C49-TiSi2(010)/Si(001) interface with La substituted for Ti, 1.69 × 10¹⁴ atoms per square centimeter; DFT (r2SCAN) (remark: the contact is strongly strained; a lone dopant may differ; an idealized interface; this method failed its lab check); energy relative to the main interface site (in place of Ti, in the second atomic layer of C49-TiSi2): 0.00 eV; energy relative to the main interface site (in place of Ti, in the interior of C49-TiSi2): 3.61 eV
As_Si substitutional impurity at the CoSi2(111)∥Si(111) interface, type-B orientation, 1.95 × 10¹⁴ atoms per square centimeter; hybrid DFT (HSE06) (remark: the contact is strongly strained; an idealized interface; the same calculation in r2SCAN failed its lab check); energy relative to the main interface site (in place of Si, in the interior of Si): 0.83 eV; energy relative to the main interface site (in place of Si, in the third atomic layer of Si): 0.53 eV; energy relative to the main interface site (in place of Si, in the second atomic layer of Si): 0.00 eV; energy relative to the main interface site (in place of Si, in the interior of CoSi2): 0.81 eV
C substituting for Si at the NiSi2(001)/Si(001) interface, 1.69 × 10¹⁴ atoms per square centimeter; hybrid DFT (HSE06) (remark: another sort of site lies lower; an idealized interface; the same calculation in r2SCAN failed its lab check); energy relative to the main interface site (in place of Si, in the interior of Si): 0.02 eV; energy relative to the main interface site (in place of Si, in the third atomic layer of Si): 0.00 eV; energy relative to the main interface site (in place of Si, in the interior of NiSi2): 2.54 eV
Sb in place of Ge or Si at the interface of Ge on Si(111), 1.95×10¹⁴ per cm²; hybrid DFT (HSE06); energy relative to the main interface site (in place of Si, in the interior of Si): -0.03 eV; energy relative to the main interface site (in place of Si, in the third atomic layer of Si): 0.00 eV; energy relative to the main interface site (in place of Si, in the first atomic layer of Si): 0.02 eV; energy relative to the main interface site (in place of Ge, in the interior of Ge): 0.24 eV
Al(001)/Si(001) contact with an interfacial H interstitial, 1.69 × 10¹⁴ atoms per square centimeter; hybrid DFT (HSE06) (remark: the contact is strongly strained; an idealized interface; the same calculation in r2SCAN failed its lab check); energy relative to the main interface site (as an interstitial, in the interior of Si): 1.40 eV; energy relative to the main interface site (as an interstitial, in the interface): 0.00 eV; energy relative to the main interface site (as an interstitial, in the interior of Al): 0.53 eV
interstitial H at the Au(001)/GaAs(001) interface, 1.56 × 10¹⁴ atoms per square centimeter; DFT (r2SCAN) (remark: a lone dopant may differ; an idealized interface; this method failed its lab check on Si and Ge); energy relative to the main interface site (as an interstitial, in the interior of GaAs): 1.46 eV; energy relative to the main interface site (as an interstitial, in the interface): 0.00 eV; energy relative to the main interface site (as an interstitial, in the interior of Au): 0.52 eV; energy relative to the main interface site (in place of Au, in the interior of Au): 0.54 eV
O incorporated on the N sublattice at the Al0.25Ga0.75N-on-GaN(0001) interface, 2.85 × 10¹⁴ atoms per square centimeter; DFT (r2SCAN); energy relative to the main interface site (in place of N, in the interior of GaN): -0.03 eV; energy relative to the main interface site (in place of N, in the sixth atomic layer of GaN): -0.01 eV; energy relative to the main interface site (in place of N, in the fourth atomic layer of GaN): 0.00 eV; energy relative to the main interface site (in place of N, in the second atomic layer of GaN): 0.01 eV; energy relative to the main interface site (in place of N, in the first atomic layer of Al0.25Ga0.75N): 0.02 eV; energy relative to the main interface site (in place of N, in the interior of Al0.25Ga0.75N): -0.01 eV
In substituting for Si at the TiSi(101)/Si(001) interface, 1.69 × 10¹⁴ atoms per square centimeter; DFT (r2SCAN) (remark: an idealized interface; this method failed its lab check); energy relative to the main interface site (in place of Si, in the interior of Si): 1.04 eV; energy relative to the main interface site (in place of Si, in the seventh atomic layer of Si): 1.00 eV; energy relative to the main interface site (in place of Si, in the third atomic layer of Si): 0.76 eV; energy relative to the main interface site (in place of Si, in the second atomic layer of Si): 0.39 eV; energy relative to the main interface site (in place of Si, in the first atomic layer of Si): 0.09 eV; energy relative to the main interface site (in place of Si, in the first atomic layer of TiSi): 0.00 eV
Pt in place of Ni at the interface of NiGe(212) on Ge(001), 1.55×10¹⁴ per cm²; DFT (r2SCAN) (remark: the contact is strongly strained; an idealized interface; this method failed its lab check); energy relative to the main interface site (in place of Ge, in the interior of Ge): 1.62 eV; energy relative to the main interface site (in place of Ni, in the second atomic layer of NiGe): 0.00 eV; energy relative to the main interface site (in place of Ni, in the third atomic layer of NiGe): 0.07 eV; energy relative to the main interface site (in place of Ni, in the interior of NiGe): 0.17 eV
La_Co at the CoSi2(001)/Si0.5Ge0.5(001) interface, 1.62 × 10¹⁴ atoms per square centimeter; hybrid DFT (HSE06) (remark: another sort of site lies lower; the contact is strongly strained; a lone dopant may differ; an idealized interface; the same calculation in r2SCAN failed its lab check); energy relative to the main interface site (in place of Ge, in the interface): -1.37 eV; energy relative to the main interface site (in place of Co, in the interface): 0.00 eV; energy relative to the main interface site (in place of Co, in the interior of CoSi2): 2.56 eV
interfacial Cl interstitial, Sc3Si5(11-20) on Si(001), 1.12 × 10¹⁴ atoms per square centimeter; DFT (r2SCAN) (remark: another sort of site lies lower; a lone dopant may differ; an idealized interface; this method failed its lab check); energy relative to the main interface site (as an interstitial, in the interior of Si): 3.41 eV; energy relative to the main interface site (as an interstitial, in the interface): 0.00 eV; energy relative to the main interface site (in place of Si, in the interface): -0.80 eV; energy relative to the main interface site (in place of Si, in the interior of Sc3Si5): 0.56 eV; energy relative to the main interface site (as an interstitial, in the interior of Sc3Si5): 1.54 eV
Br interstitial at the interface between Si0.5Ge0.5 and the Si(110) substrate, 1.19 × 10¹⁴ atoms per square centimeter; hybrid DFT (HSE06) (remark: another sort of site lies lower; the alloy is an ordered stand-in); energy relative to the main interface site (as an interstitial, in the interior of Si): 0.19 eV; energy relative to the main interface site (in place of Ge, in the first atomic layer of Si0.5Ge0.5): -0.06 eV; energy relative to the main interface site (as an interstitial, in the interface): 0.00 eV; energy relative to the main interface site (as an interstitial, in the interior of Si0.5Ge0.5): -0.02 eV
Sb substituting for Si at the Er3Si5(11-21)/Si(001) interface, 1.69 × 10¹⁴ atoms per square centimeter; DFT (r2SCAN) (remark: a nearly equal site gives another shift; a lone dopant may differ; an idealized interface; this method failed its lab check); energy relative to the main interface site (in place of Si, in the interior of Si): 1.44 eV; energy relative to the main interface site (in place of Si, in the seventh atomic layer of Si): 1.31 eV; energy relative to the main interface site (in place of Si, in the third atomic layer of Si): 0.94 eV; energy relative to the main interface site (in place of Si, in the first atomic layer of Si): 0.00 eV; energy relative to the main interface site (in place of Si, in the third atomic layer of Er3Si5): 0.06 eV; energy relative to the main interface site (in place of Si, in the interior of Er3Si5): 0.40 eV
Al- or Ga-site Sn at the AlAs-on-GaAs(001) interface, 1.56 × 10¹⁴ atoms per square centimeter; hybrid DFT (HSE06); energy relative to the main interface site (in place of Ga, in the interior of GaAs): 0.05 eV; energy relative to the main interface site (in place of Ga, in the second atomic layer of GaAs): 0.05 eV; energy relative to the main interface site (in place of Al, in the first atomic layer of AlAs): 0.00 eV; energy relative to the main interface site (in place of Al, in the interior of AlAs): -0.03 eV
Sn in place of Al or Ga at the interface of Al0.5Ga0.5As on GaAs(001), 1.56×10¹⁴ per cm²; hybrid DFT (HSE06); energy relative to the main interface site (in place of Ga, in the interior of GaAs): 0.06 eV; energy relative to the main interface site (in place of Ga, in the second atomic layer of GaAs): 0.04 eV; energy relative to the main interface site (in place of Ga, in the first atomic layer of Al0.5Ga0.5As): 0.00 eV; energy relative to the main interface site (in place of Ga, in the interior of Al0.5Ga0.5As): -0.03 eV
Pt substituting for Ti at the TiGe2(010)/Ge(001) interface, 1.24 × 10¹⁴ atoms per square centimeter; hybrid DFT (HSE06) (remark: another sort of site lies lower; the contact is strongly strained; an idealized interface; the same calculation in r2SCAN failed its lab check); energy relative to the main interface site (as an interstitial, in the interface): -0.01 eV; energy relative to the main interface site (in place of Ti, in the first atomic layer of TiGe2): 0.00 eV; energy relative to the main interface site (in place of Ti, in the interior of TiGe2): 1.75 eV